Simulation summary

We ran PBEsol on wurtzite Al$_{0.75}$Sc$_{0.25}$N doped with 8.33% Y on the cation sites (film orientation (0001), +1% biaxial strain, single quasi-random Al$_{32}$Sc$_{12}$Y$_{4}$N$_{48}$ supercell, mono-domain) (remark: not checked against measurements) and found that its piezoelectric tensor component e$_{33}$ is 2.84 C/m², its piezoelectric tensor component e$_{31}$ is -0.75 C/m², its piezoelectric tensor component e$_{15}$ is -0.24 C/m² and its effective piezoelectric stress coefficient e$_{31}$,f of a clamped film is -2.72 C/m².

When a rearranged form of bare C54-TiSi2(001), after adsorbing 5.1 Cl per nm² (1.57 nm² cell) is calculated with RPBE//r²SCAN+rVV10 (remark: a rebuilt layer, which a real surface needn't reach), the vacuum level relative to the Fermi level is 5.68 eV and the ΔΦ relative to the unmodified surface is 1.38 eV.

When substitutional iodine (I$_{\mathrm{W}}$) in tungsten (Im$\bar{3}$m, No. 229) is calculated with LAK + defect scattering theory (remark: spin-orbit coupling would change it), the Δρ$_{0}$/c in the dilute limit is 10.6 μΩ cm per at.%.

When the reaction [C2H3O2]* + HfCp2Cl2 → Cl* + [C2H3O2]Hf(C5H5)2Cl* (HfCp2Cl2 = dichlorobis(cyclopentadienyl)hafnium) at a full inhibitor layer of acetic acid (bound by AcOH → C2H3O2* + ½ H2; 6.7 per nm²), less one molecule per cell, on Cu(111) (clean surface) (1.48 nm² supercell, gas pressure 10 Pa) is calculated with transition-state theory on rev-vdW-DF2//r²SCAN+rVV10 (remark: not checked against measurements; with estimated vibrations), the Arrhenius parameter E$_{a}$ for the rate constant from the adsorbed state at 250 °C is 1.17 eV, the lg(k/s⁻¹) for the reaction starting from the adsorbed state, 250 °C is 1.3, the common logarithm of the rate coefficient for the reverse process (per second) at 250 °C is -3.5 and the base-10 logarithm of the reactive sticking coefficient, 250 °C is -13.0.

We ran optB88-vdW//rev-vdW-DF2 on the reaction TiCpCl* → TiCl* + (Cp)* on Si-terminated TiSi(210) (axes b < c < a) (remark: this method puts whole depositions too far uphill) and found that its ΔE$_{r}$ (each adsorbed species calculated separately) is 1.39 eV.

When an O vacancy holding one H (charge 0; as H on metal; the missing O was bonded to 2 In and 1 Ga; nearest metals In at 2.0 Å, In at 2.1 Å, In at 3.4 Å, In at 3.5 Å and In at 3.7 Å) in In-Ga-O in the amorphous phase (In:Ga at. ratio 3:1) is calculated with LAK on r²SCAN geometries (remark: not checked against measurements; a learned potential made the glass; this form is never the stable one in HSE06), the standard deviation of the full EPR spectrum due to In, Ga and H hyperfine splittings is 297.9 mT, the standard deviation of the full EPR spectrum due to In, Ga and H hyperfine splittings excluding the largest-contributing nucleus is 147.5 mT and the effective fraction of the ~180-atom cell over which the spin is delocalised (participation ratio) is 0.039.

When the gas-phase dissociative electron attachment e⁻ + SiF(NMe2) → Si(NMe2) + F⁻ is calculated with r²SCAN-D4//ωB97X-D3(BJ) (remark: not checked against measurements), the thermodynamic threshold energy at 0 K is 2.93 eV.

When an O atom (bonded to 2 Ga and 1 Zn; 3.04 Å from the defect) at interstitial H (charge +1; as a hydroxyl; nearest metals Ga at 2.4 Å, Ga at 2.6 Å, Ga at 2.6 Å, Ga at 2.8 Å and Ga at 3.4 Å) in Ga-Zn-O in the amorphous phase (Ga:Zn at. ratio 5:1) is calculated with r²SCAN (remark: such values missed their lab check; a learned potential made the glass; includes a lasting rearrangement of the glass), the ¹⁷O quadrupolar coupling constant C_Q is 4.71 MHz and the EFG asymmetry parameter η is 0.62.

When a substitutional tin impurity at the aluminum site (Sn$_{\mathrm{Al}}$) in wurtzite aluminum nitride (P6$_{3}$mc, No. 186) (μ$_{tot}$(q = 0) = 1 μB, μ$_{tot}$(q = -1) = 0 μB) is calculated with HISS (remark: one charge is never the lowest (negative U); such values missed their lab check), the vertical emission energy for recombination of a conduction band electron with the defect in charge state 0 is 0.15 eV, the optical ionization energy (vertical) for electron detrapping from charge -1 is 3.13 eV, the vertical emission energy for recombination of a valence band hole with the defect in charge state -1 is 3.49 eV and the Franck-Condon photoionization energy for hole release from charge 0 is 6.47 eV.

We ran HSE06 on r²SCAN geometries on an In atom (bonded to 5 O; 2.80 Å from the defect) at interstitial H (charge -1; as H on metal; nearest metals In at 1.9 Å, In at 2.1 Å, In at 2.8 Å, In at 2.8 Å and Zn at 2.9 Å) in amorphous InGaZnO$_{4}$ with a low mass density of 4.75 g cm⁻³ (remark: such values missed their lab check, which had only other elements; a learned potential made the glass; the structure isn't a minimum in HSE06; usually not the lowest form at this charge; the sign means little, as η is near 1) and found that its QCC C_Q for In-115 is 301 MHz.

We ran transition-state theory on optB88-vdW//r²SCAN+rVV10 on the reaction O-H* + Ru(PhEt)(Et-chd) → O-Ru(PhEt)(Et-chd·H)* (Ru(PhEt)(Et-chd) = (1-ethyl-1,4-cyclohexadiene)(ethylbenzene)ruthenium) at a full inhibitor layer of acetic acid (bound by AcOH + OH* → C2H3O2* + H2O; 3.4 per nm²), less one molecule per cell, on amorphous SiO$_{2}$ surface bearing 4.1 OH groups per nm² (1.45 nm² supercell, gas pressure 10 Pa) (remark: not checked against measurements; a spectator ligand has slipped on or left its metal; an unconfirmed saddle; crowded by its periodic images; one patch of a glass that a learned potential made; the slab has a lower form; with estimated vibrations) and found that its Arrhenius parameter E$_{a}$ for the rate constant from the adsorbed state at 250 °C is 1.60 eV, its lg(k/s⁻¹) for the reaction starting from the adsorbed state, 250 °C is -2.4 and its log10(forward TOF / s⁻¹) at 250 °C, without the back reaction is -7.3.

When an isolated pair of neutral Ag and Cd atoms (lowest electronic state found, spin-unrestricted) is calculated with scalar-relativistic r²SCAN, the S² expectation value at an internuclear distance of 0.8 Å is 0.75, the S² expectation value at an internuclear distance of 0.9 Å is 3.77, the S² expectation value at an internuclear distance of 1 Å is 3.76, the S² expectation value at an internuclear distance of 1.1 Å is 3.76, the S² expectation value at an internuclear distance of 1.2 Å is 3.76 and the S² expectation value at an internuclear distance of 1.3 Å is 0.76.

When an In atom (bonded to 5 O and 1 H; to 5 O without the defect; 2.17 Å from the defect) at an O vacancy holding two H (charge 0; as two H on metals; the missing O was bonded to 2 In, 1 Ga and 1 Zn; nearest metals In at 1.8 Å, Ga at 2.1 Å, Zn at 2.4 Å, In at 2.4 Å and In at 3.4 Å) in a-In–Ga–Zn–O with cation ratio In:Ga:Zn = 2:3:1 is calculated with LAK on r²SCAN geometries (remark: such values missed their lab check, which had only other elements; a learned potential made the glass; the sign means little, as η is near 1), the QCC C_Q for In-115 is -176 MHz.

We ran r²SCAN on r²SCAN+rVV10 geometries on a C atom (in C2H5; bonded to 2 H and C, and to Rh of the surface) of the adsorbed product of the step ZnEt2 → ZnEt* + Et* on bare Rh(111) slab (surface coverage 1.01 nm⁻²) (remark: the product may have lower forms) and found that its Bader charge on C in the ground state is -0.12 e, its QTAIM charge of C in the presence of the core hole, including the hole's charge is -1.06 e and its number of electrons gained by the adsorbate on core-hole formation from Bader analysis, which overestimates the charge transfer is 0.78.

When the etch step H(g) → H (on its neighbour Ge), with none of the surface's bonds parted (the first reaction of H• near the Ge-Ge back bond of (*Ge)3GeCl) on Ge(111) covered by 1 ML Cl (one per top Ge atom) (periodic surface cell, 1.25 nm² in area) is calculated with r²SCAN+rVV10 (remark: this method missed its lab check on barriers; a lower path may exist; another bond may react more easily; semilocal DFT tends to lower or remove radicals' barriers; the saddle may be that of another motion), the energy barrier from the adsorbed state is 0.10 eV, the transition-state energy vs. reactants at infinite separation is 0.04 eV, the barrier height for the reverse reaction is 0.45 eV and the maximum energy climb along the reaction path, from any state to a later one is 0.10 eV.

We ran PBE0-D3(BJ)//ωB97X-D3(BJ) on the gas-phase dissociation Se(NMe2)(OH) → Se(OH) + NMe2 (remark: not checked against measurements) and found that its bond strength (BDE, 0 K) is 2.18 eV.

When the Si-N bond-breaking reaction in wet etching of silicon nitride by aqueous F⁻ (cluster model Si(NH$_{2}$)$_{2}$(OH)-NHSiH$_{3}$) (microsolvated by 3 extra waters, 1 mol/L etchant, associative route) is calculated with PBE0-D3(BJ)/SMD//B3LYP-D4 (remark: this method missed its lab check), the relative free energy of the product complex (PC) at 25 °C, with the sum of the isolated reactants set to zero is 11.4 kJ/mol.

When a 180°-twisted MoSe$_{2}$-on-WSe$_{2}$ bilayer with eclipsed cations and staggered anions (AbA CbC) (sites listed from the bottom up, capitals for anions, layers strained to match, external perpendicular electric field D/ε_0, positive pointing up, clamped ions) is calculated with r²SCAN+rVV10 (remark: not checked against measurements), the area-normalized OOP electronic polarizability over ε_0 (slope of the potential step ΔV vs. applied field) is 11.10 Å.

We ran r²SCAN-D4//ωB97X-D3(BJ) on the gas-phase dissociative electron attachment e⁻ + SiHEt → SiH⁻ + C2H5 (remark: not checked against measurements) and found that its thermodynamic threshold energy at 0 K is 1.27 eV.

When a regular Si-O bond near the interface of amorphous HfO2 on amorphous SiO2 (1.3 Å into the amorphous SiO2 from interface 1, total charge 0, reaction: Si-O + H2 → Si-H + H-O) is calculated with r²SCAN+rVV10 (remark: one path at one site in one model; the products have a lower arrangement; not checked against measurements), the backward barrier is 0.93 eV and the reaction energy ΔE$_{r}$ (E$_{FS}$ − E$_{IS}$) is 3.00 eV.

We ran PBEsol on rescaled r²SCAN geometries on a freestanding 0.78 nm (001) film of molybdenum disilicide (I4/mmm, No. 139) (6 atomic planes, both surfaces ending in Si 1.29 Å above the adjacent Mo plane as cut, ordered H overlayer adsorbed on the upper surface at a coverage of 9.7 atoms nm⁻²) and found that its Fermi-level DOS normalized per conductor atom is 0.811 states/(eV atom).

When the gas-phase dissociative ionization e⁻ + CFBrI2 → CFI2⁺ + Br + 2 e⁻ is calculated with CCSD(T)//ωB97X-D3(BJ), the thermodynamic threshold energy at 0 K is 10.08 eV.

When CH$_{2}$CHCC* → CHCHCC* + H* on Mo(111) is calculated with rev-vdW-DF2 (remark: not checked against measurements), the ΔE$_{r}$ (each adsorbed species calculated separately) is -0.28 eV.

We ran r²SCAN+rVV10 on (Al, F) co-substituted perovskite CaTiO$_{3}$ (1 Al on Ti sites and 1 F on O sites per 8 formula units) (lowest-energy configuration found, zero stress, space group P1) (remark: not checked against measurements) and found that its average bond length at the Ca sites is 2.463 Å, its minimum first-shell bond length R$_{min}$ of Ca is 2.306 Å, its effective CN of Ca atoms is 7.8, its maximum atomic displacement of Ca relative to its ideal position is 0.28 Å, its average bond length at the Ti sites is 1.947 Å and its minimum first-shell bond length R$_{min}$ of Ti is 1.808 Å.